Calculated properties

Cs2AgAsBr6 (space group Fm-3m) / r2SCAN+rVV10 / formation energy per atom -1.2 eV atom⁻¹
Hf3FeB7 (space group Cmcm) / r2SCAN / formation energy per atom -0.8 eV atom⁻¹
Ru4Al13 (space group C2/m) / r2SCAN / formation energy per atom -0.6 eV atom⁻¹
YSc3Zr2 (space group Cmcm) / r2SCAN / formation energy per atom 0.1 eV atom⁻¹
TiNb6Ga (space group Amm2) / r2SCAN / formation energy per atom -0.1 eV atom⁻¹
Ca3Ga5Al6 (space group Pmmn) / r2SCAN / formation energy per atom -0.3 eV atom⁻¹
Cs2HgWCl6 (space group R-3m) / r2SCAN+U+rVV10 / formation energy per atom -1.5 eV atom⁻¹
Bi2Cu(SeO3)4 (space group P2_1/c) / r2SCAN+U / formation energy per atom -1.1 eV atom⁻¹
ordered GaSb0.75As0.25 (space group I-42m) / r2SCAN+rVV10 / formation energy per atom -0.3 eV atom⁻¹
Zr6Bi2P (space group P-62m) / r2SCAN / formation energy per atom -0.7 eV atom⁻¹
C15H22O2 (space group C2) / r2SCAN+rVV10 / formation energy per atom -0.2 eV atom⁻¹
Ca2La3Pd2 (space group C2/m) / r2SCAN / formation energy per atom -0.5 eV atom⁻¹